Calculated properties

According to RS-DDH, orthorhombic Ag3VS2Se2 (Cmm2) (fixed Na3VS2Se2 cell) has a computed energy band gap of 2.55 eV.
At the PBEsol level, monoclinic silver thiogallate (AgGaS2) (Cc) (remark: doubtful: it relaxed to a cell whose proportions differ from the given one's by over 8%) shows an isotropic shear modulus μ (Hill approximation) of 21.60 GPa, a polycrystalline Young's modulus (Hill) of 58.93 GPa, a Poisson's ratio (Hill) of 0.364, a longitudinal wave velocity of the polycrystalline aggregate of 4.595 km s⁻¹ and a vt (polycrystal) of 2.123 km s⁻¹. In experiments on AgGaS2 (I-42d), the shear modulus is 19 GPa, the Young's modulus is 52 GPa and the Poisson's ratio is 0.37.
At the rVV10 level, monoclinic PdNb2Te6 (C2/m) (remark: without LO-TO splitting) shows a maximum zone-center phonon frequency (no LO-TO splitting) of 224 cm^-1.
At the PET-OMAD-S (machine-learned potential) level, monoclinic molybdenum diarsenide (MoAs2) (C2/m) (at p = 5 GPa) shows a bulk modulus of 167 GPa.
At the PBEsol level, hexagonal ZrAuCu (P-6m2) shows a density of states within about 0.2 eV of the Fermi energy of 0.609 states/eV per atom, a mean Fermi velocity ⟨vF⟩ of 4.931 10⁵ m/s, an isotropic shear modulus μ (Hill approximation) of 54.30 GPa, a polycrystalline Young's modulus (Hill) of 145.4 GPa, a c11 of 258.5 GPa and a c12 of 141.9 GPa.
At the r²SCAN-L level, trigonal In6NP5 (P3m1) shows a computed energy band gap of 0.00 eV.
At the PBEsol level, Sc2InAl3N6 (Pm) shows a me* of 0.42 m_0.
According to PBEsol, tetragonal Al2SiS (I-42d) has a computed minimum direct band gap of 1.422 eV.
At the HSE12 level, SrOs2O6 (P-31m) shows a computed energy band gap of 0.32 eV.
At the vdW-DF2 level, tetragonal lithium metathioborate (LiBS2) (I-42d) shows a bulk modulus of 68 GPa.
According to MACE-MPA-0 (machine-learned potential), rhombohedral InGaNAs (R3m) (biaxially strained by -3% in the (0001) plane) has a volume of 18.8 Å³/atom.
According to HSE06, LiInTe2 (P-3m1) (at 4 GPa) (remark: without LO-TO splitting) has a maximum zone-center phonon frequency (no LO-TO splitting) of 288 cm^-1.
According to WC, orthorhombic NbWO4 (Cmmm) (remark: doubtful: it includes the strain energy of another functional's geometry) has a formation energy of -2.27 eV per atom.
At the r²SCAN level, orthorhombic Pd4Si (Cmmm) shows a density of states within about 0.2 eV of the Fermi energy of 0.384 states/eV per atom, an isotropically averaged Drude plasma energy of 5.416 eV and a directionally averaged resistivity–mean free path product of 11.84 10⁻¹⁶ Ω m².
At the PBEsol level, rhombohedral NaBiTe2 (R-3m) (remark: without LO-TO splitting) shows a maximum zone-center phonon frequency (no LO-TO splitting) of 142 cm^-1.
According to HSE06, hexagonal NiSn (P6_3/mmc) (+0.75% axial strain in the [0001] direction) has a computed energy band gap of 0.00 eV.